Computed values

Crystal, Space group, Case, Method, Remark, Result
Sr₂B, I4/mmm, -, DFT-r2SCAN, -, mean atomic volume 37.7 A^3/atom
VBiSiO₆, P1̄, -, r2SCAN+rVV10, -, net magnetization 0.00 Bohr magnetons per atom
Al₂S₃ (aluminium sulfide), Pnma, -, DFT-r2SCAN, -, net magnetization 0.00 Bohr magnetons per atom
W₂InYN₆, P2₁/c, no spin, DFT-r2SCAN, -, formation energy -0.68 eV per atom
Zn₂Mn₃Ge₅, Amm2, -, DFT-r2SCAN, -, mass density 6.10 g/cm³; energy relative to the most stable decomposition products 54 meV/atom; cohesive energy of the solid 3.25 eV per atom; DOS(EF) 0.29 per eV per atom
Bi₃SbTe₆, C2/m, -, r2SCAN+rVV10, -, mass density 7.28 g/cm³; energy relative to the most stable decomposition products -2 meV/atom; cohesive energy of the solid 2.78 eV per atom
PdCoSr, P2₁/m, -, DFT-r2SCAN, the magnetic order is undecided, net magnetization 0.61 Bohr magnetons per atom
Ni₂Mg₂H, Cmce, -, DFT-r2SCAN, -, mean atomic volume 11.5 A^3/atom
Ni3ZrO5, P21/c, -, r2SCAN+U, -, mass density 6.12 g/cm³; energy relative to the most stable decomposition products 42 meV/atom
(101) Al₄Pd₆Co₄Sc₅Sb surface, I4̄, -, DFT-r2SCAN, -, surface energy 1.62 J m⁻²
arsenopyrite-type FeAsTe, -, -, DFT-r2SCAN, -, G 99 GPa; Young's modulus 232 GPa
Zr9C, P-3m1, -, DFT-r2SCAN, -, mean atomic volume 21.7 A^3/atom
SbAs, C2/m, -, r2SCAN+D4, -, formation energy 0.02 eV per atom
cubic antiperovskite AlLa₃N, -, -, SCAN, -, mass density 5.78 g/cm³; DOS(EF) 0.46 per eV per atom
Pd₁₃Mn₂CrZr₂, P6̄2m, -, DFT-r2SCAN, -, formation energy -0.47 eV per atom
GeTeS₄, P6₃/mmc, -, r2SCAN+rVV10, -, formation energy 0.06 eV per atom
HfNb3S2, Pmma, -, DFT-r2SCAN, -, computed energy gap 0.00 eV
(211) Pd₄CaSi₂ surface, P4₂/mnm, -, DFT-r2SCAN, -, surface energy 1.29 J m⁻²
La₂Ge₃N₄, P4̄2₁m, -, DFT-r2SCAN, -, net magnetization 0.00 Bohr magnetons per atom
MnCo2CuInSi, P4mm, -, DFT-r2SCAN, -, mean atomic volume 13.6 A^3/atom
Cr₂PbBaO₅, P1, -, r2SCAN+U, -, mass density 6.51 g/cm³; energy relative to the most stable decomposition products 76 meV/atom
MnCoBO₅, P1̄, -, r2SCAN+U, -, mean atomic volume 8.4 A^3/atom
ZnAu₆Mn, C2/m, -, DFT-r2SCAN, -, formation energy -0.18 eV per atom
Cs2MgTe2, P-4m2, -, r2SCAN+rVV10, -, G 10 GPa; Young's modulus 25 GPa
MgCs₂Ge₄, F4̄3m, -, DFT-r2SCAN, -, compression modulus 29 GPa
W2PoO8, Fd-3m, -, DFT-r2SCAN, -, mass density 3.66 g/cm³; energy relative to the most stable decomposition products 150 meV/atom; cohesive energy of the solid 5.54 eV per atom
Ti2TaC, C2/m, -, DFT-r2SCAN, -, mass density 8.28 g/cm³; energy relative to the most stable decomposition products 48 meV/atom; cohesive energy of the solid 6.75 eV per atom; DOS(EF) 0.67 per eV per atom
Sn₂ZnAgTa₂TiGe, P4, -, DFT-r2SCAN, -, "largest atomic magnetic moment 0.91 μB; magnetisation μ0M 0.02 T; magnitude of the spin polarization at the Fermi level 7 %; lowest energy among non-FM spin configurations, referenced to FM -5 meV per magnetic atom"
Cu₃SrO₃, P1, -, DFT-r2SCAN, -, mean atomic volume 14.2 A^3/atom
MnSb₂ (manganese diantimonide), Pa3̄, (302) slab, DFT-r2SCAN, -, WF 4.48 eV
(0001) Zr₃InF₁₃ surface, P3̄m1, -, r2SCAN+rVV10, -, surface energy 0.15 J m⁻²
IrNb₃, Pm3̄n, -, DFT-r2SCAN, -, compression modulus 234 GPa